Relaxed structures from a DFT study of interstitial Be at the Ga core of the 30° Shockley partial in GaAs (F-43m)

They can include metastable forms and reference structures, such as a clean host or a free molecule. Learned potentials proposed many of the starting structures, and made any amorphous part.

The defect in the dipole's cell (As288BeGa288, charge +1, net moment 1 μB), relaxed in r2SCAN:
577
Lattice="21.4436 -19.6645 0.9696 20.3312 19.6645 -0.8532 0 0 16.0337" pbc="T T T"
As 12.492 9.402 -0.361
Ga 28.723 10.229 -0.282
As 17.196 6.137 -0.184
Ga 19.516 6.946 -0.15
Ga 26.457 6.942 -0.197
As 19.487 9.399 -0.166
As 26.427 9.392 -0.206
Ga 14.824 10.217 -0.238
Ga 21.803 10.211 -0.158
As 14.847 12.682 -0.219
As 21.917 2.855 -0.068
Ga 17.263 3.686 -0.116
Ga 24.219 3.675 -0.088
As 24.153 6.126 -0.148
As 21.802 12.665 -0.125
Ga 17.181 13.49 -0.138
Ga 24.112 13.481 -0.15
As 24.134 15.935 -0.076
As 17.241 15.948 -0.047
Ga 19.575 16.782 -0.023
As 12.972 -0.453 0.144
Ga 15.218 0.416 0.056
Ga 22.037 0.403 0.051
Ga 12.988 -2.913 0.29
Ga 26.858 -2.869 0.253
As 29.261 -6.98 0.405
As 31.576 -3.699 0.411
Ga 10.729 -6.299 0.473
Ga 31.584 -6.155 0.502
As 10.757 -3.891 0.479
As 8.392 -7.003 0.598
Ga 6.097 -2.898 0.721
Ga 33.903 -2.882 0.719
As 33.601 -0.452 0.654
As 6.137 -0.424 0.861
Ga 3.899 0.445 0.969
As 41.215 -0.419 1.108
Ga 38.933 0.427 1.191
As 4.219 2.886 1.208
Ga 6.582 3.685 1.271
As 6.636 6.142 1.373
Ga 34.497 3.777 1.542
As 34.531 6.214 1.544
Ga 8.982 6.923 1.561
Ga 11.329 10.243 1.62
As 11.43 2.81 1.686
As 32.215 2.972 1.7
As 13.691 6.13 1.722
Ga 29.911 6.998 1.677
As 29.893 9.437 1.696
As 9.582 -0.618 1.769
Ga 13.746 3.674 1.8
As 27.625 6.136 1.796
Ga 16.017 6.949 1.804
As 15.999 9.406 1.777
As 22.96 9.393 1.843
Ga 18.324 10.218 1.835
Ga 25.269 10.206 1.806
As 25.261 12.657 1.836
As 18.436 2.861 1.912
As 25.384 2.856 1.919
Ga 20.747 3.675 1.924
Ga 27.677 3.681 1.867
As 20.681 6.127 1.862
Ga 22.992 6.941 1.856
As 18.335 12.674 1.868
Ga 20.656 13.491 1.889
As 30.069 -0.408 2.021
Ga 25.523 0.405 2.028
As 20.704 15.946 1.972
Ga 23.022 16.777 1.957
As 16.284 -0.411 2.116
As 23.225 -0.418 2.057
Ga 11.768 0.398 2.079
Ga 18.582 0.413 2.072
As 18.734 -16.772 2.223
Ga 21.047 -15.948 2.183
As 21.044 -3.681 2.195
Ga 16.412 -2.863 2.22
Ga 23.355 -2.869 2.199
As 21.109 -13.494 2.258
Ga 23.429 -12.681 2.266
Ga 16.505 -12.649 2.319
As 16.505 -10.203 2.339
As 23.448 -10.225 2.294
Ga 18.815 -9.394 2.295
Ga 25.772 -9.419 2.337
As 25.761 -6.961 2.312
As 18.791 -6.944 2.277
Ga 21.102 -6.132 2.261
As 14.118 -3.698 2.309
As 28.043 -3.69 2.297
Ga 30.358 -2.834 2.336
Ga 14.157 -6.151 2.355
Ga 28.085 -6.148 2.385
Ga 9.555 -3.005 2.41
As 30.448 -10.266 2.487
Ga 11.876 -9.431 2.471
As 11.862 -6.99 2.498
As 32.788 -6.946 2.537
Ga 32.239 0.633 2.462
Ga 7.232 -6.196 2.616
Ga 35.113 -6.098 2.718
As 7.249 -3.752 2.671
As 35.149 -3.613 2.762
Ga 7.491 0.415 2.75
Ga 37.518 -2.85 2.915
As 2.831 -0.423 2.978
Ga 0.55 0.426 3.039
As 37.706 -0.395 3.132
Ga 35.422 0.52 3.269
As 7.797 2.828 3.264
As 35.642 2.966 3.516
Ga 10.172 3.585 3.612
As 10.165 6.07 3.597
Ga 33.379 7.008 3.569
As 12.495 9.402 3.649
Ga 31.086 3.847 3.693
As 31.054 6.262 3.683
Ga 12.495 6.927 3.701
Ga 28.735 10.231 3.718
As 14.931 2.856 3.848
As 17.192 6.129 3.824
Ga 26.464 6.953 3.804
As 19.489 9.398 3.841
As 26.433 9.403 3.799
Ga 14.82 10.24 3.758
As 14.832 12.712 3.768
As 21.92 2.857 3.939
As 28.844 2.863 3.856
Ga 17.257 3.675 3.897
Ga 24.219 3.676 3.916
As 24.16 6.128 3.857
Ga 19.513 6.943 3.859
Ga 21.806 10.214 3.85
As 21.814 12.671 3.882
Ga 17.168 13.506 3.866
Ga 24.128 13.49 3.857
As 24.177 15.949 3.93
As 17.217 15.966 3.947
Ga 28.904 0.383 4.014
Ga 19.552 16.785 3.984
As 19.771 -0.414 4.069
As 26.626 -0.424 4.078
Ga 15.064 0.412 4.091
Ga 22.064 0.407 4.05
As 22.187 -16.778 4.179
Ga 17.61 -15.91 4.248
Ga 24.516 -15.949 4.189
As 17.58 -3.683 4.221
As 24.527 -3.691 4.227
Ga 19.881 -2.864 4.19
As 12.738 -0.432 4.201
As 17.655 -13.463 4.307
As 24.585 -13.495 4.273
Ga 19.964 -12.658 4.271
Ga 26.917 -12.686 4.336
As 19.972 -10.207 4.298
Ga 22.287 -9.4 4.295
As 15.329 -6.954 4.345
As 22.266 -6.948 4.276
Ga 17.633 -6.134 4.284
Ga 24.585 -6.144 4.301
Ga 12.942 -2.88 4.302
Ga 26.841 -2.869 4.262
As 13.049 -10.225 4.443
As 26.95 -10.225 4.355
Ga 15.351 -9.4 4.357
As 29.295 -6.939 4.412
As 31.655 -3.586 4.401
Ga 29.284 -9.413 4.462
Ga 10.67 -6.134 4.49
Ga 31.623 -6.073 4.5
As 10.637 -3.656 4.502
As 8.383 -6.987 4.604
Ga 6.166 -2.9 4.723
Ga 34.034 -2.831 4.819
As 6.41 -0.436 4.821
Ga 4.084 0.419 4.943
Ga 32.275 0.649 4.943
As 41.137 -0.416 5.121
Ga 38.846 0.429 5.179
As 4.248 2.875 5.207
As 34.395 -0.428 5.298
Ga 6.597 3.677 5.264
As 6.647 6.138 5.369
Ga 34.508 3.814 5.52
As 32.236 2.994 5.646
As 34.532 6.241 5.565
Ga 8.987 6.926 5.561
Ga 11.327 10.25 5.623
As 11.388 2.786 5.716
As 13.68 6.113 5.734
Ga 29.9 7.02 5.705
As 29.889 9.454 5.715
Ga 13.727 3.65 5.817
Ga 27.666 3.694 5.834
As 27.618 6.147 5.804
Ga 16.009 6.944 5.807
As 15.993 9.407 5.773
Ga 18.321 10.217 5.837
Ga 25.269 10.201 5.815
As 25.256 12.65 5.85
As 18.444 2.86 5.919
As 25.376 2.86 5.928
Ga 20.754 3.675 5.933
As 20.684 6.127 5.87
Ga 22.995 6.938 5.862
As 22.96 9.39 5.85
As 18.334 12.676 5.864
Ga 20.657 13.493 5.891
Ga 23.027 16.784 5.949
As 30.242 -0.351 5.975
Ga 18.604 0.412 6.049
As 20.708 15.95 5.965
As 16.311 -0.416 6.066
As 23.193 -0.42 6.086
Ga 25.477 0.408 6.061
As 18.723 -16.775 6.229
Ga 21.039 -15.947 6.194
As 21.041 -3.681 6.211
Ga 16.414 -2.867 6.214
Ga 23.35 -2.87 6.211
As 21.106 -13.492 6.266
Ga 23.425 -12.672 6.276
Ga 16.511 -12.643 6.329
As 23.452 -10.217 6.302
Ga 18.816 -9.391 6.308
Ga 25.778 -9.407 6.347
As 18.789 -6.941 6.293
As 25.774 -6.948 6.318
Ga 21.101 -6.132 6.275
As 14.121 -3.702 6.288
As 28.072 -3.663 6.293
Ga 30.394 -2.79 6.319
Ga 11.628 0.386 6.274
As 16.507 -10.198 6.355
Ga 11.876 -9.43 6.446
As 11.865 -6.991 6.44
Ga 14.162 -6.152 6.35
Ga 28.102 -6.126 6.387
As 30.45 -10.262 6.491
As 32.789 -6.937 6.541
Ga 7.227 -6.21 6.635
Ga 9.522 -3.005 6.628
As 7.224 -3.77 6.716
Ga 35.128 -6.147 6.755
As 35.177 -3.687 6.837
Ga 37.527 -2.87 6.943
As 2.858 -0.413 6.917
Ga 7.349 0.436 6.949
Ga 0.565 0.426 6.992
As 37.723 -0.411 7.198
As 9.516 -0.612 7.256
Ga 35.447 0.461 7.32
As 7.758 2.854 7.292
As 35.61 2.917 7.488
Ga 10.149 3.602 7.633
As 10.155 6.08 7.607
Ga 33.369 7.031 7.581
Ga 31.073 3.769 7.656
As 31.067 6.212 7.677
Ga 12.489 6.929 7.707
As 12.495 9.402 7.652
Ga 28.722 10.232 7.732
As 28.815 2.896 7.846
As 17.197 6.138 7.827
Ga 26.457 6.943 7.817
As 19.487 9.401 7.846
As 26.427 9.393 7.811
Ga 14.829 10.212 7.772
As 14.855 12.673 7.788
Ga 28.979 0.452 7.916
As 14.952 2.854 7.854
Ga 17.264 3.686 7.899
Ga 24.223 3.675 7.929
As 24.154 6.126 7.871
Ga 19.516 6.947 7.864
Ga 21.803 10.212 7.857
As 21.801 12.667 7.889
Ga 17.185 13.49 7.875
Ga 24.112 13.48 7.866
As 24.132 15.934 7.94
As 26.696 -0.411 8.048
As 21.92 2.856 7.954
As 17.248 15.948 7.958
Ga 19.58 16.781 7.993
As 19.739 -0.408 8.093
Ga 15.219 0.416 8.074
Ga 22.044 0.405 8.081
As 22.193 -16.78 8.179
Ga 24.523 -15.953 8.187
As 17.565 -3.676 8.233
As 24.542 -3.683 8.232
Ga 19.87 -2.859 8.202
As 12.972 -0.453 8.162
Ga 17.588 -15.942 8.251
As 17.644 -13.487 8.316
As 24.588 -13.498 8.273
Ga 19.956 -12.672 8.279
Ga 26.923 -12.697 8.338
As 19.972 -10.217 8.306
Ga 22.288 -9.403 8.304
As 22.273 -6.949 8.283
Ga 17.622 -6.128 8.295
Ga 24.592 -6.138 8.306
Ga 12.988 -2.913 8.308
Ga 26.859 -2.861 8.256
As 26.95 -10.232 8.361
Ga 15.341 -9.394 8.367
As 15.315 -6.945 8.357
As 29.292 -6.943 8.418
As 31.636 -3.6 8.404
As 13.027 -10.192 8.458
Ga 29.283 -9.419 8.469
Ga 10.729 -6.298 8.491
Ga 31.62 -6.086 8.507
As 10.757 -3.89 8.497
As 8.392 -7.001 8.615
Ga 6.097 -2.899 8.737
Ga 33.99 -2.838 8.831
As 6.136 -0.426 8.877
Ga 3.897 0.444 8.985
As 41.214 -0.42 9.124
Ga 38.926 0.42 9.187
As 4.219 2.885 9.225
As 34.183 -0.386 9.251
Ga 6.582 3.685 9.288
As 6.636 6.142 9.389
Ga 34.504 3.773 9.519
As 34.531 6.21 9.558
Ga 8.981 6.922 9.576
Ga 11.327 10.238 9.631
As 11.429 2.809 9.701
As 32.19 3.052 9.67
As 13.691 6.127 9.736
Ga 29.906 7.014 9.691
As 29.892 9.449 9.716
As 9.581 -0.618 9.784
Ga 13.745 3.673 9.815
As 27.625 6.144 9.816
Ga 16.019 6.942 9.817
As 16.002 9.397 9.789
Ga 18.325 10.214 9.849
Ga 25.269 10.206 9.824
As 18.437 2.863 9.93
As 25.392 2.859 9.941
Ga 20.748 3.677 9.942
Ga 27.681 3.69 9.87
As 20.68 6.129 9.879
Ga 22.992 6.942 9.873
As 22.96 9.394 9.859
As 18.338 12.67 9.881
As 25.26 12.657 9.853
Ga 20.658 13.489 9.906
As 30.05 -0.427 9.965
As 20.706 15.945 9.989
Ga 23.023 16.776 9.975
As 16.284 -0.41 10.135
As 23.251 -0.413 10.087
Ga 11.767 0.397 10.095
Ga 18.582 0.415 10.092
Ga 25.559 0.409 10.061
Ga 32.174 0.678 10.141
As 18.731 -16.782 10.231
Ga 21.046 -15.952 10.198
As 21.05 -3.678 10.213
Ga 16.412 -2.861 10.238
Ga 23.362 -2.865 10.216
As 21.107 -13.497 10.273
Ga 16.506 -12.654 10.333
Ga 23.428 -12.682 10.283
As 23.45 -10.225 10.31
Ga 18.816 -9.395 10.312
As 25.767 -6.957 10.326
As 18.793 -6.944 10.295
Ga 21.105 -6.131 10.278
As 14.119 -3.696 10.328
As 28.051 -3.684 10.304
Ga 30.374 -2.851 10.337
As 16.506 -10.206 10.357
Ga 25.774 -9.416 10.353
Ga 14.157 -6.148 10.374
Ga 28.092 -6.145 10.395
Ga 9.554 -3.005 10.427
As 30.447 -10.266 10.501
Ga 11.876 -9.424 10.495
As 11.861 -6.984 10.52
As 32.791 -6.949 10.545
Ga 7.232 -6.197 10.634
As 7.248 -3.753 10.688
Ga 35.133 -6.17 10.75
As 35.193 -3.706 10.809
Ga 7.49 0.414 10.766
Ga 37.545 -2.892 10.941
As 2.829 -0.424 10.995
Ga 0.547 0.424 11.056
As 37.756 -0.434 11.176
Ga 35.477 0.4 11.211
As 7.795 2.825 11.28
As 35.611 2.872 11.486
Ga 10.17 3.582 11.628
As 10.163 6.065 11.612
Ga 33.392 7.004 11.587
Ga 31.092 3.884 11.707
As 31.059 6.289 11.699
Ga 12.493 6.921 11.715
As 12.494 9.393 11.661
Ga 28.735 10.23 11.742
As 17.19 6.129 11.842
Ga 26.464 6.954 11.825
As 26.432 9.404 11.819
Ga 14.827 10.204 11.78
As 14.847 12.665 11.796
As 14.93 2.856 11.864
As 28.861 2.892 11.876
Ga 17.255 3.676 11.914
Ga 24.223 3.678 11.935
As 24.16 6.13 11.876
Ga 19.512 6.943 11.876
As 19.488 9.398 11.858
Ga 21.805 10.214 11.868
As 21.814 12.67 11.899
Ga 17.176 13.482 11.888
Ga 24.128 13.49 11.875
As 24.178 15.949 11.948
Ga 29.002 0.431 11.997
As 21.923 2.858 11.957
As 17.229 15.94 11.978
Ga 19.559 16.776 12.007
As 19.777 -0.411 12.086
As 26.711 -0.413 12.118
Ga 15.061 0.413 12.107
Ga 22.072 0.408 12.07
As 22.183 -16.78 12.196
Ga 24.513 -15.952 12.206
As 17.582 -3.683 12.238
As 24.54 -3.684 12.243
Ga 19.883 -2.862 12.207
As 12.736 -0.431 12.217
Ga 17.588 -15.956 12.253
As 17.639 -13.497 12.321
As 24.582 -13.498 12.29
Ga 19.953 -12.677 12.286
As 19.966 -10.22 12.313
Ga 22.284 -9.406 12.31
As 22.269 -6.95 12.291
Ga 17.635 -6.133 12.3
Ga 24.589 -6.141 12.315
Ga 12.94 -2.879 12.32
Ga 26.86 -2.868 12.277
Ga 26.915 -12.69 12.352
As 26.947 -10.229 12.371
Ga 15.354 -9.399 12.373
As 15.33 -6.953 12.362
As 29.291 -6.949 12.426
As 31.644 -3.617 12.415
As 13.055 -10.228 12.462
Ga 29.281 -9.423 12.479
Ga 10.669 -6.131 12.509
Ga 31.623 -6.106 12.515
As 10.636 -3.654 12.52
As 8.383 -6.987 12.625
Ga 32.31 0.797 12.59
Ga 6.167 -2.9 12.741
Ga 34.025 -2.919 12.814
As 6.411 -0.437 12.838
Ga 4.085 0.417 12.959
As 41.142 -0.423 13.145
Ga 38.859 0.426 13.221
As 4.247 2.872 13.223
As 34.362 -0.471 13.298
Ga 6.596 3.673 13.28
As 6.644 6.133 13.385
Ga 34.534 3.761 13.528
As 34.542 6.2 13.573
Ga 8.985 6.918 13.576
Ga 11.324 10.233 13.637
As 11.387 2.786 13.733
As 32.236 3 13.667
Ga 29.905 7.01 13.737
As 29.892 9.446 13.737
Ga 13.725 3.65 13.834
As 13.678 6.112 13.752
As 27.621 6.143 13.824
Ga 16.009 6.938 13.83
As 15.994 9.398 13.803
Ga 25.267 10.201 13.834
As 18.442 2.861 13.935
As 25.382 2.859 13.946
Ga 20.752 3.676 13.948
Ga 27.671 3.69 13.869
As 20.682 6.128 13.887
Ga 22.993 6.94 13.879
As 22.959 9.391 13.868
Ga 18.322 10.211 13.859
As 18.338 12.668 13.89
As 25.255 12.65 13.868
Ga 20.659 13.489 13.911
As 20.711 15.946 13.989
Ga 23.029 16.784 13.968
As 16.308 -0.416 14.081
As 23.214 -0.419 14.098
As 30.35 -0.39 14.084
Ga 18.6 0.413 14.063
Ga 25.505 0.408 14.082
As 18.713 -16.78 14.248
Ga 21.034 -15.951 14.21
As 21.045 -3.681 14.226
Ga 16.413 -2.867 14.23
Ga 23.356 -2.87 14.227
As 21.1 -13.496 14.283
Ga 16.512 -12.655 14.343
Ga 23.421 -12.676 14.292
As 23.447 -10.221 14.318
Ga 18.815 -9.397 14.324
As 25.769 -6.953 14.335
As 18.79 -6.945 14.308
Ga 21.102 -6.134 14.29
As 14.121 -3.703 14.304
As 28.062 -3.676 14.314
Ga 11.627 0.386 14.291
As 16.506 -10.208 14.369
Ga 25.774 -9.414 14.363
Ga 14.162 -6.153 14.366
Ga 28.098 -6.144 14.404
Ga 30.402 -2.879 14.37
As 30.445 -10.273 14.508
Ga 11.877 -9.434 14.463
As 11.865 -6.994 14.457
As 32.78 -6.96 14.561
Ga 9.522 -3.003 14.646
Ga 7.226 -6.21 14.654
As 7.223 -3.77 14.735
Ga 35.127 -6.188 14.763
As 35.175 -3.734 14.833
Be 32.528 -0.277 14.766
As 2.86 -0.414 14.934
Ga 37.523 -2.898 14.965
Ga 0.569 0.424 15.013
Ga 7.349 0.436 14.967
As 37.734 -0.437 15.231
As 9.516 -0.611 15.274
As 7.758 2.854 15.308
Ga 35.481 0.454 15.381
As 35.612 2.909 15.534
As 10.154 6.079 15.625
Ga 33.375 7.007 15.594
Ga 10.149 3.602 15.651
Ga 31.084 3.722 15.739
As 31.078 6.175 15.701
Ga 12.489 6.929 15.726
As 14.951 2.854 15.871
As 28.817 2.874 15.875
Ga 29.002 0.432 16.021
As 19.734 -0.411 16.102
As 26.708 -0.419 16.071
As 22.189 -16.781 16.195
Ga 24.519 -15.957 16.203
As 17.564 -3.679 16.248
As 24.54 -3.686 16.249
Ga 19.869 -2.862 16.215
Ga 17.59 -15.942 16.278
As 17.643 -13.488 16.335
As 24.582 -13.504 16.289
Ga 19.955 -12.673 16.299
As 19.97 -10.218 16.323
Ga 22.286 -9.405 16.321
As 22.271 -6.951 16.3
Ga 17.621 -6.132 16.31
Ga 24.59 -6.142 16.325
Ga 26.916 -12.708 16.354
As 26.938 -10.247 16.378
Ga 15.339 -9.401 16.381
As 15.313 -6.95 16.372
As 13.028 -10.21 16.467
Ga 29.267 -9.445 16.487
